Calculated properties

## orthorhombic AgMg2Y (Cmcm), neutral Ag-on-Mg antisite, 32-atom host supercell, chemical potentials taken from the elemental phases
GGA-PBEsol results
formation energy: -0.1 eV

## hexagonal Al2AsInP2 (P63mc)
PET-OMat-S (machine-learned potential) results
volume: 23 Å³ per atom

## RbIn4I5, (100) film, about 11 Å thick ({310} on the underlying cubic axes)
HSE06 results
theoretical smallest direct gap: 2.476 eV

## tetragonal CuIr3La2P4 (P-4m2), neutral Cu-on-La antisite, 30-atom host supercell, chemical potentials taken from the elemental phases
HSE06 results
remark: doubtful: it includes the strain energy of another functional's geometry
formation energy: 5.0 eV

## orthorhombic CoTi (001) (Cmcm), 7.9 Å slab
LDA results
work function: 4.4 eV

## monoclinic In2Se3Ti (P21/m)
rev-vdW-DF2 results
formation energy: -0.7 eV per atom

## monoclinic F6Ge2Pb (010) (C2/m), 6.9 Å slab
LDA results
remark: doubtful: the cells may differ in a second way, such as a distortion that only some of them made, so their differences needn't come from the stated change
ionization energy: 7.1 eV

## tetragonal GaNScY2 (P4/mmm), neutral Ga-on-Sc antisite, 30-atom host supercell, chemical potentials taken from the elemental phases
r²SCAN results
formation energy: 1.7 eV

## PbAl2ZrO6 (P-3m1)
MACE-MPA-0 (machine-learned potential) results
lowest optical phonon at the zone centre (negative if imaginary): 55.95 cm⁻¹

## tetragonal B2Cr5Ge (I4/mcm), neutral C interstitial, 32-atom host supercell, chemical potentials taken from the elemental phases
rev-vdW-DF2 results
remark: doubtful: it includes the strain energy of another functional's geometry
formation energy: 1.7 eV

## monoclinic Ba3In2Pd7 (C2/m), Pb substitutional on In, 1 out of 6
SCAN+rVV10 results
density of states within about 0.4 eV of the Fermi level: 0.404 states/eV per atom

## CePd2In (P63/mmc), (10-10) surface, 4.0 Å film
HSE12s results
work function: 3.2 eV

## tetragonal InRh2U2 (100) (P4/mbm), 3.8 Å slab
MACE-MPA-0 (machine-learned potential) results
surface energy: 1.5 J/m²

## TaNbCr2B4 (Cm)
GGA-PBEsol results
density of states within about 0.4 eV of the Fermi level: 0.538 states/eV per atom
energy of mixing from NbCrB2 and TaCrB2 in the Amm2 structure: -0.561 meV/atom

## tetragonal Co3Sc2Zr (P4/mmm)
SevenNet-0 (machine-learned potential) results
elastic constant C44: 29.97 GPa
Poisson's ratio (Hill average): 0.403
longitudinal speed of sound in a polycrystal: 5.225 km/s
transverse speed of sound in a polycrystal: 2.106 km/s
elastic Debye temperature: 284.2 K

## hexagonal Hf3N (P6322), neutral vacant N site, 24 atoms per supercell
r²SCAN results
mean outward shift of the defect site's first shell of neighbours: 0.024 Å
largest shift of a host atom: 0.045 Å

## rhombohedral NiPtSi2Ti2 (R3m), neutral Pt-on-Ti antisite (10-fold site), 24-atom host supercell, chemical potentials taken from the elemental phases
GAM results
formation energy: 2.7 eV

## W2Mo (I4/mmm), (110) surface, 11.1 Å film
LDA results
density of states within about 0.2 eV of the Fermi level: 0.800 states/eV per atom

## orthorhombic lanthanum cuprate (Cmce), In substitutional on Cu, 1 out of 4
MACE-MPA-0 (machine-learned potential) results
substitution energy: -0.9 eV

## tetragonal cobalt digermanide (101) (I4/mcm), 7.5 Å slab
HSEsol results
remark: doubtful: it includes the strain energy of another functional's geometry
surface energy: 1.2 J/m²

## cubic AuBiSn (110) (F-43m), 4.8 Å slab
r2SCAN+SOC results
density of states within about 0.2 eV of the Fermi level: 0.447 states/eV per atom

## monoclinic ClCuSe2 (P21/c), two-dimensional (2D) nanosheet, 1-layer
rVV10 results
electron effective mass: 0.96 electron masses

## rhombohedral MoNTa (11-20) (R3m), 7.4 Å slab
BEEF-vdW results
density of states within about 0.2 eV of the Fermi level: 0.634 states/eV per atom

## monoclinic BiTe4Tl5 (010) (C2/m), 9.0 Å slab
HISS results
ionization energy: 4.7 eV